| Formula | Symmetry | System | Theory | Remark | Result |
|---|---|---|---|---|---|
| HfZr₂S₅Te | P1 | +2% (001) biaxial strain, out-of-plane dimension fixed | optPBE-vdW | - | directional harmonic mean hole mass ⟨1/m_h*⟩⁻¹ 0.882 mₑ |
| alpha-PbO | P4/nmm | -1% uniaxial strain along [100] | DFT (LDA) | doubtful | directional harmonic mean hole mass ⟨1/m_h*⟩⁻¹ 2.043 mₑ |
| wolframite-type MgWO₄ | P2/c | -1.5% [010] uniaxial strain, lateral dimensions fixed | DFT-HSE06 | doubtful | directional harmonic mean hole mass ⟨1/m_h*⟩⁻¹ 2.256 mₑ |
| SiP2O7 | P63/m | +1% biaxial strain in the (0001) plane | revTPSS | - | directional harmonic mean hole mass ⟨1/m_h*⟩⁻¹ 1.841 mₑ; strain energy 0.577 meV/atom; mean in-plane normal stress in the tension-positive convention 1.395 GPa |
| BaMgAg₂Nb₂O₈ | P-3 | - | DFT-PBEsol | doubtful | directional harmonic mean hole mass ⟨1/m_h*⟩⁻¹ 2.603 mₑ |
| HgPb₃Se₂Te₂ | R3m | - | DFT-r2SCAN | - | directional harmonic mean hole mass ⟨1/m_h*⟩⁻¹ 0.534 mₑ |
| C6H6In2F2O4 | P-1 | - | rVV10 | doubtful | directional harmonic mean hole mass ⟨1/m_h*⟩⁻¹ 3.259 mₑ |
| LaSiTe₃ | P-31m | - | DFT-PBEsol | doubtful | directional harmonic mean hole mass ⟨1/m_h*⟩⁻¹ 0.846 mₑ |
| CO₂ | Pbcn | under 3 GPa | r2SCAN+D3(BJ) | doubtful | directional harmonic mean hole mass ⟨1/m_h*⟩⁻¹ 2.337 mₑ |
| CaN₆ | P2₁/m | - | DFT-PBEsol | - | directional harmonic mean hole mass ⟨1/m_h*⟩⁻¹ 3.168 mₑ |
| C19H14F6N2 | P-1 | - | HSE06+D3 | doubtful | directional harmonic mean hole mass ⟨1/m_h*⟩⁻¹ 6.266 mₑ |
| K₄CdAsP | R3m | with the lattice vectors of K₄ZnAsP | SCAN | - | directional harmonic mean hole mass ⟨1/m_h*⟩⁻¹ 1.934 mₑ |
| InSbF₆ | C2/m | - | DFT (LDA) | doubtful: the cell may not be fully relaxed | directional harmonic mean hole mass ⟨1/m_h*⟩⁻¹ 1.076 mₑ |
| Sr₂UZnO₆ | Fm-3m | - | DFT-HSE06 | doubtful | directional harmonic mean hole mass ⟨1/m_h*⟩⁻¹ 1.209 mₑ |
| Ga4C2SSe | I-4 | - | optB88-vdW | - | directional harmonic mean hole mass ⟨1/m_h*⟩⁻¹ 0.274 mₑ |
| La4PtO8 | Cmmm | - | DFT-HSE06 | doubtful | directional harmonic mean hole mass ⟨1/m_h*⟩⁻¹ 4.817 mₑ |